## monoclinic hafnium dioxide (P2_1/c), substitutional chromium on the hafnium site (Cr_Hf), net magnetization 1 μB (q = +1), 2 μB (q = 0)
HISS + one-dimensional multiphonon theory with HSE06 coupling results
remark: the carrier changes its orbital on the way; the host also self-traps holes; from an extrapolated curve; such values missed their lab check badly, and real capture can be far faster
direct nonradiative multiphonon hole capture cross section at room temperature, initial charge state 0: 3.2e-16 cm²

## β-silicon nitride, substitutional arsenic on the silicon site (As_Si), net magnetization 1 μB (q = -2), 0 μB (q = -3)
DD-r2SCAN + one-dimensional multiphonon theory with HSE06 coupling results
remark: it has rearranged away from the named sites; one charge is never the lowest (negative U); other routes probably dominate; the repulsion is overstated; such values missed their lab check badly, and real capture can be far faster
direct MPE electron capture cross section at room temperature (initial charge -2): 6.4e-22 cm²

## 4H-SiC (P63mc), interstitial N, net spin 1 μB at charge 0 and 0 μB at charge -1, in a metastable form at charge 0
DD-r2SCAN + one-dimensional multiphonon theory with HSE06 coupling results
remark: the carrier changes its orbital on the way; the carrier moves to other atoms on the way, and a lower barrier may exist; other routes probably dominate; depends on where the coupling is taken; such values missed their lab check badly, and real capture can be far faster
direct nonradiative multiphonon hole capture cross section at room temperature, initial charge state -1: 2.9e-18 cm²

## α-gallium(III) nitride, substitutional germanium on the nitrogen site (Ge_N), total spin moment of 1 μB in the +4 charge state and 2 μB in the +3 charge state, with a metastable structure in the +4 charge state
HSE06 + one-dimensional multiphonon theory results
remark: it has rearranged away from the named sites; one charge is never the lowest (negative U); the same atoms are lower as another defect; the spin is unsure; a lower electronic state was found; one vibration describes it poorly; from an extrapolated curve; other routes probably dominate; depends on where the coupling is taken; such values missed their lab check badly, and real capture can be far faster
direct MPE electron capture cross section at room temperature (initial charge +4): 2.9e-19 cm²
direct MPE electron capture cross section at 150 K (initial charge +4): 1e-19 cm²
direct MPE electron capture cross section at 450 K (initial charge +4): 8.5e-19 cm²
electron trapping coefficient at room temperature via direct multiphonon emission, trap charge state +4 prior to capture: 7.4e-12 cm³/s
local Arrhenius activation energy of the electron-capture cross-section σn at about 300 K, trap charge +4 before capture: 0.06 eV

## IGZO (InGaZnO4) (P2/m), gallium self-interstitial (Ga_i), cation-ordered cell, M = 1 μB at charge +2, M = 0 μB at charge +1, metastable structure in charge state +2
HISS + one-dimensional multiphonon theory with HSE06 coupling results
remark: one charge is never the lowest (negative U); the same atoms are lower as another defect; near or past the s-wave limit, so it only shows fast capture; such values missed their lab check badly, and real capture can be far faster
direct MPE electron capture cross section at room temperature (initial charge +2): 7.3e-12 cm²

## silicon-I, rhenium interstitial (Re_i), net magnetization 0 μB (q = +1), 1 μB (q = 0)
HSE06 + one-dimensional multiphonon theory results
remark: from an extrapolated curve; other routes probably dominate; such values missed their lab check badly, and real capture can be far faster
direct MPE electron capture cross section at room temperature (initial charge +1): 3.4e-22 cm²
direct MPE electron capture cross section at 150 K (initial charge +1): 4.7e-23 cm²
direct MPE electron capture cross section at 450 K (initial charge +1): 2.3e-21 cm²
electron trapping coefficient at room temperature via direct multiphonon emission, trap charge state +1 prior to capture: 7e-15 cm³/s
local Arrhenius activation energy of the electron-capture cross-section σn at about 300 K, trap charge +1 before capture: 0.11 eV

## low quartz (silicon dioxide), iron interstitial (Fe_i), net magnetization 4 μB (q = 0), 3 μB (q = -1)
HISS + one-dimensional multiphonon theory with HSE06 coupling results
remark: the carrier changes its orbital on the way; one vibration describes it poorly; from an extrapolated curve; such values missed their lab check badly, and real capture can be far faster
direct MPE electron capture cross section at room temperature (initial charge 0): 6.5e-14 cm²

## wurtzite aluminum nitride (P6_3mc), hydrogen interstitial (H_i), total spin moment of 0 μB in the +1 charge state and 1 μB in the 0 charge state, with a metastable structure in the +1 charge state
r2SCAN + one-dimensional multiphonon theory with HSE06 coupling results
remark: one charge is never the lowest (negative U); the carrier changes its orbital on the way; one vibration describes it poorly; from an extrapolated curve; other routes probably dominate; such values missed their lab check badly, and real capture can be far faster
direct MPE electron capture cross section at room temperature (initial charge +1): 5.3e-15 cm²

## cubic indium sesquioxide, indium vacancy (V_In), In site type: 6 × O at mean 2.18 Å, spin polarization 1 μB at q = -2 and 0 μB at q = -3, metastable minimum used for q = -2
DD-r2SCAN + one-dimensional multiphonon theory with HSE06 coupling results
remark: one charge is never the lowest (negative U); the host also self-traps holes; from an extrapolated curve; other routes probably dominate; such values missed their lab check badly, and real capture can be far faster
direct nonradiative multiphonon hole capture cross section at room temperature, initial charge state -3: 1.4e-17 cm²